TASK gives the nitrogen vacancy with an added hydrogen atom near the interface of HfO2 deposited on GaN(0001) (distance from interface 1 1.5 Å, within GaN, (0001) Ga-face in contact with HfO2) (remark: one site in one model; a metastable level in HSE06; the passivant doesn't stay bonded at the defect; includes a wider rearrangement of the stack; its depth differs with its charge; the same calculation in HSE06 missed its lab check) a transition level above valence band of GaN (+4/+3) of 2.42 eV, a transition level above valence band of GaN (+3/+2) of 0.88 eV and a transition level above valence band of GaN (+2/+1) of 3.09 eV. HISS gives an interstitial H atom near the interface of In0.5Ga0.5As strained in-plane to InP(001) (3.1 Å into In0.5Ga0.5As from interface 1, bonded to 1 As in charge state +1 and to 1 Ga in charge state -1) (remark: one site in one model; one charge is only metastable; the same calculation in HSE06 missed its lab check) a transition level above valence band of In0.5Ga0.5As (+1/0) of 1.29 eV and a transition level above valence band of In0.5Ga0.5As (+1/-1) of 0.95 eV. DFT-r2SCAN predicts that a Zn atom (bonded to 4 O; 2.57 Å from the defect) at an O vacancy (charge +2; the missing O was bonded to 1 In, 1 Ga and 1 Zn; nearest metals Ga at 2.2 Å, In at 2.5 Å, Zn at 2.6 Å, In at 3.1 Å and Ga at 3.5 Å) in amorphous In-Ga-Zn-O (In:Ga:Zn = 3:2:1) (remark: such values missed their lab check; a learned potential made the glass; the sign means little, as η is near 1) has a quadrupole coupling C_Q of ⁶⁷Zn of 23.5 MHz and a field-gradient asymmetry η of 0.99. DFT-r2SCAN gives a Ga atom (bonded to 4 O; 3.46 Å from the defect) at interstitial H (charge -1; as H on metal; nearest metals In at 1.9 Å, In at 2.0 Å, Ga at 3.0 Å, Ga at 3.2 Å and In at 3.4 Å) in amorphous In-Ga-Zn-O (In:Ga:Zn = 2:3:1) (remark: such values missed their lab check; a learned potential made the glass; the structure isn't a minimum in HSE06; usually not the lowest form at this charge) a quadrupole coupling C_Q of ⁷¹Ga of 16.3 MHz and a field-gradient asymmetry η of 0.66. DFT-r2SCAN gives B migration by the interstitial mechanism in NbAl3 (I4/mmm) (at the highest saddle for diffusion within the (001) plane, B next to 4 Al and 2 Nb) a vibrational energy ħω of B in the fixed host (lower of two modes across the path) of 55 meV and a vibrational energy ħω of B in the fixed host (higher of two modes across the path) of 98 meV. DD-r2SCAN predicts that a complex of a boron dopant on a beryllium site and a fluorine dopant on an oxygen site in bromellite (BeO) (charge-state-specific ground-state geometry) (remark: not checked against measurements) has a transition level above valence band (+1/0) of 7.69 eV, a pressure coefficient of the transition level's height above the valence band (+1/0) of 14 meV/GPa and a pressure coefficient of the transition level's depth below the conduction band (+1/0) of 37 meV/GPa. PBEsol ΔSCF on HSE06 geometries gives a Si atom (bonded to 1 O at 1.65 Å and 3 Si at 2.37 to 2.49 Å; 1.3 Å from the defect's centre; 0.4 Å into the Si from the Si/SiO2 interface at the channel's upper face) at an O vacancy (charge 0; 0.1 Å into the amorphous SiO2 from the Si/SiO2 interface at the channel's upper face) in a stack of HfO2/SiO2 on Si(001) (remark: atoms' shifts narrowly missed their lab check; one small model of the interface; the frozen core made Si's shifts 12% too large in test molecules) a core-level Si 2p binding-energy shift (relative to the same atom without the defect) of -0.56 eV, an initial-state part of the Si 2p shift (relative to the same atom without the defect) of -0.15 eV and a final-state (screening) part of the Si 2p shift (relative to the same atom without the defect) of -0.41 eV. r2SCAN+rVV10 predicts that ZrO2:Sr,Ta (6.25 and 12.5 cat%, respectively) in the monoclinic P21/c phase (fully relaxed Zr26Ta4Sr2O64 supercell, one special quasi-random structure) (remark: not checked against measurements) has an energy relative to the polar Pca21 phase of -42.5 meV per formula unit. rev-vdW-DF2 predicts that the dissociation step *CCHCHCO → *CHCHC + *CO on the (100) facet of Ir (remark: not checked against measurements) has a reaction energy (each species adsorbed separately) of -0.69 eV. LAK on r2SCAN geometries gives a Ga atom (bonded to 4 O; 3.10 Å from the defect) at interstitial H (charge -1; as H on metal; nearest metals Zn at 1.5 Å, Zn at 2.0 Å, Zn at 2.7 Å, Zn at 2.8 Å and Zn at 3.0 Å) in amorphous ternary oxide containing gallium and zinc in a mole ratio of 1 to 5 (remark: such values missed their lab check; a learned potential made the glass; usually not the lowest form at this charge) a quadrupole coupling C_Q of ⁷¹Ga of 6.7 MHz. DFT-HSE06 gives a complex of a substitutional platinum atom and a substitutional selenium atom in Si (charge +1, spin 1/2, about C1 symmetry, nucleus: Si with 1 Pt at 2.32 Å and 3 Si at 2.33 to 2.41 Å, 2.32 Å from the atom with the most spin) (remark: sensitive to the k-mesh; rough, as it's sensitive to the k-mesh; the isotropic part lacks core polarization) an isotropic ²⁹Si hyperfine coupling a of -48.4 MHz and an axial ²⁹Si hyperfine coupling b (A∥ = a + 2b) of -9.88 MHz. r2SCAN+rVV10 gives Zn_6/ML-MoSe2 (ML = monolayer) (lowest-energy 3D or upright configuration) a shortest Zn-Zn distance within the cluster of 2.52 Å, a shortest distance to a surface Se atom of 2.90 Å, a net Bader charge on the cluster of 0.40 e, a net Hirshfeld spin moment on the cluster of 0.0 μB and an adhesion energy against the free cluster frozen in this shape (positive if bound) of 1.28 eV. rev-vdW-DF2 predicts that the band of the symmetric Si-C stretch of CH3 bonded to Si (one mode per cell) at the reacting site after the step O-H* + SiMe3(NMe2) → O-SiMe3* + HNMe2 on hydroxylated α-Al2O3(1-102) (4.1 terminal OH/nm², 4.1 bridging OH/nm²) (A_cell = 1.2 nm²) (remark: the product may have lower forms) has a mean length of the stretching bonds of 1.878 Å. transition-state theory on PBEsol with r2SCAN+rVV10's prefactor gives an isolated Zn atom adsorbed at the B-type ledge of Au(111) (triangular microfacet geometry) (remark: the same calculation in r2SCAN+rVV10 missed its lab check on barriers) a rate per path of hopping on the terrace (25 °C) of 2e+10 s⁻¹ and a rate per path of hopping on the terrace (100 °C) of 4.9e+10 s⁻¹. DFT-r2SCAN gives a nitrogen dopant on a selenium site in 2H-WSe2 (2H polytype, at the measured lattice, charge -1, C3v symmetry, local vibrational mode: the 3rd highest of 3, mostly of atoms other than the defect's N, in a phonon gap) (remark: its lab check passed, but had no case like this) a harmonic wavenumber of 169 cm-1. r2SCAN on HSE06 geometries gives a complex of a carbon dopant on an oxygen site and a niobium dopant on a zirconium site in monoclinic ZrO2 (charge 0, spin 1/2, on the O site with 4 Zr at a mean 2.21 Å, about C1 symmetry, nucleus: O with 3 Zr at 2.14 to 2.27 Å and 1 Nb at 2.33 Å, 2.63 Å from the atom with the most spin) (remark: this charge is never the stable one) a quadrupole coupling eQVzz/h of ¹⁷O of -1.51 MHz and a net spin on the atom (in its Voronoi cell) of 0.031 electrons.